Simulation summary

PBE run on Co2NiSi6 (I4/mmm, no. 139), biaxially strained by +1.2% in the (001) plane finished: strain normal to the (001) plane = -1.405 %
PBEsol run on Ga4NPAs2 (I-4), +2% biaxial strain in the (001) plane finished: strain normal to the (001) plane = -2.056 %
PBE run on BaCu2PBr (I4mm, no. 107), biaxially strained by +3% in the (001) plane (remark: doubtful) finished: strain normal to the (001) plane = -1.472 %
PBEsol run on Sr2HfMnO6 (P4/mmm, no. 123), biaxially strained by +1.2% in the (001) plane (remark: not the ground state) finished: strain normal to the (001) plane = -0.529 %
PBEsol run on Pb3ZrTi2O9 (P4mm, no. 99), biaxially strained by +1% in the (001) plane finished: strain normal to the (001) plane = -1.663 %
PBEsol run on Ag2MnSnS4 (I-42m, no. 121), biaxially strained by -2% in the (001) plane finished: strain normal to the (001) plane = 2.845 %
PBE run on BaSrHf2O6 (P4/mmm, no. 123), biaxially strained by +2% in the (001) plane finished: strain normal to the (001) plane = -0.857 %
PBEsol run on PtS (P42/mmc), -0.75% biaxial strain in the (001) plane finished: strain normal to the (001) plane = 0.645 %
PBE+D3(BJ) run on α-SnO (P4/nmm, no. 129), biaxially strained by -1.5% in the (001) plane finished: strain normal to the (001) plane = 0.974 %
PBEsol run on BaAg2GeS4 (I-42m, no. 121), biaxially strained by +1% in the (001) plane finished: strain normal to the (001) plane = -1.499 %
PBEsol run on AuTlTe2 (I-4m2, no. 119), biaxially strained by -1.5% in the (001) plane finished: strain normal to the (001) plane = 1.689 %
PBEsol run on ZrWTe8 (P422, no. 89), biaxially strained by +3.6% in the (001) plane finished: strain normal to the (001) plane = -1.457 %
PBEsol run on LiMg14BiO16 (P4/mmm, no. 123), biaxially strained by +1% in the (001) plane finished: strain normal to the (001) plane = -0.635 %
r²SCAN run on BaSr2Ti3O9 (P4/mmm, no. 123), biaxially strained by +1.6% in the (001) plane finished: strain normal to the (001) plane = -0.979 %
PBE run on rutile MgF2 (P42/mnm), -2% biaxial strain in the (001) plane finished: strain normal to the (001) plane = 1.321 %
PBE run on BaFeCoAs2 (I-4m2, no. 119), biaxially strained by +2% in the (001) plane finished: strain normal to the (001) plane = -2.091 %
PBEsol run on YInN2 (P4/mmm, no. 123), biaxially strained by -1% in the (001) plane finished: strain normal to the (001) plane = 0.679 %
PBEsol run on Fe2CoNi (P4/mmm, no. 123), biaxially strained by -1% in the (001) plane finished: strain normal to the (001) plane = 1.694 %
PBE run on NbBi (I41md, no. 109), biaxially strained by -0.8% in the (001) plane finished: strain normal to the (001) plane = 0.918 %
PBE run on Cu2GaAlO4 (C2/m, no. 12), biaxially strained by -1.5% in the (001) plane (remark: doubtful) finished: strain normal to the (001) plane = 1.167 %
r²SCAN run on TaTiRu3Co3 (P4mm, no. 99), biaxially strained by -1% in the (001) plane finished: strain normal to the (001) plane = 1.213 %
r²SCAN run on TaWRu3Co3 (P4mm, no. 99), biaxially strained by +0.75% in the (001) plane finished: strain normal to the (001) plane = -0.820 %
PBE run on Si5C2Ge3 (I-4m2, no. 119), biaxially strained by +3% in the (001) plane finished: strain normal to the (001) plane = -2.084 %
PBE run on Al2SnO5 (P-1, no. 2), biaxially strained by -0.8% in the (001) plane finished: strain normal to the (001) plane = 0.680 %